First-principles data

Si substituting for Ga near the Si3N4/Al0.25Ga0.75N interfaces on both polar faces, 3.2 Å into the Al0.25Ga0.75N from interface 1, the metal face, (0001), of Al0.25Ga0.75N against Si3N4 by HSE (remark: one site in one model; this method missed its lab check) => transition level above valence band of Al0.25Ga0.75N (+1/0) 3.69 eV
an N vacancy with added 2 H near the interface of Al2O3 on Al0.25Ga0.75N(0001), 1.5 Å into the Al0.25Ga0.75N from interface 1, the Ga face, (0001), of Al0.25Ga0.75N against Al2O3 by TASK (remark: one site in one model; a metastable level in HSE06; its depth differs with its charge; the same calculation in HSE06 missed its lab check) => transition level above valence band of Al0.25Ga0.75N (+3/+2) 2.28 eV, transition level above valence band of Al0.25Ga0.75N (+2/+1) 0.77 eV
O vacancy near the SiO2/Al0.25Ga0.75N interface, polar faces of Al0.25Ga0.75N, 1.8 Å into the amorphous SiO2 from interface 2, the N face, (000-1), of Al0.25Ga0.75N against SiO2, at a site bonded to 1 Ga + 1 Si by TASK (remark: one site in one model; the defect moves or rebonds away from this site; not converged with the cell's size; the same calculation in HSE06 missed its lab check) => transition level above valence band of Al0.25Ga0.75N (+2/0) 1.78 eV